{"formula": "corundum (Al2O3)", "case": "N replacing O, charge 0, spin 1/2, about C2 symmetry, nucleus: Al with 5 O at 1.84 to 2.02 Å and 1 N at 2.02 Å, 2.02 Å from the atom with the most spin, mean of 2 alike", "xc": "PBEsol on HSE06 geometries", "remark": "the isotropic part lacks core polarization", "isotropic ²⁷Al HFCC [MHz]": 6.52, "axial hyperfine coupling constant b of ²⁷Al with A∥ = a + 2b [MHz]": 3.43}
{"formula": "wurtzite AlN", "sg": "P6_3mc", "case": "H in an interstitial position neighboring a N self-interstitial, charge -1, spin 1/2, about Cs symmetry, nucleus: Al with 5 N at 1.92 to 1.99 Å, 1.94 Å from the atom with the most spin, mean of 2 alike", "xc": "r2SCAN on HSE06 geometries", "remark": "this charge is never the stable one; the isotropic part lacks core polarization", "isotropic ²⁷Al HFCC [MHz]": -21.7, "axial hyperfine coupling constant b of ²⁷Al with A∥ = a + 2b [MHz]": 2.21}